{"formula": "PbSiO3", "sg": "Pm-3m, No. 221", "xc": "GGA-PBE", "lowest zone-center optical phonon frequency (negative if imaginary) [1/cm]": 142.7}
{"formula": "zinc-blende GaN", "sg": "F-43m", "case": "+1.6% uniaxial strain along [001]", "xc": "GGA-PBE", "lowest zone-center optical phonon frequency (negative if imaginary) [1/cm]": 507.2}
{"formula": "delta2-MoN", "xc": "GGA-PBE", "lowest zone-center optical phonon frequency (negative if imaginary) [1/cm]": 148.8}
{"formula": "La2ScAlO6", "sg": "P4/mmm, No. 123", "case": "under an applied pressure of 2.5 GPa", "xc": "PET-MAD-S 1.6 (machine-learned potential)", "lowest zone-center optical phonon frequency (negative if imaginary) [1/cm]": -59.29}
{"formula": "Au5Cu3Sn8", "sg": "P-3m1, No. 164", "xc": "PET-OMat-S (machine-learned potential)", "lowest zone-center optical phonon frequency (negative if imaginary) [1/cm]": 24.23}
{"formula": "ordered Sn0.125Si0.875", "sg": "P-43m, No. 215", "case": "(001) plane strained biaxially by +0.5%", "xc": "GFN1-xTB (tight binding)", "lowest zone-center optical phonon frequency (negative if imaginary) [1/cm]": 73.90}
{"formula": "InGaS2", "sg": "R3m", "xc": "PET-OMat-S+D3(BJ) (machine-learned potential)", "lowest zone-center optical phonon frequency (negative if imaginary) [1/cm]": 46.59}
{"formula": "SnO2", "sg": "P42/nmc", "case": "on the lattice of ZrO2", "xc": "PET-OMat-S (machine-learned potential)", "lowest zone-center optical phonon frequency (negative if imaginary) [1/cm]": -79.64}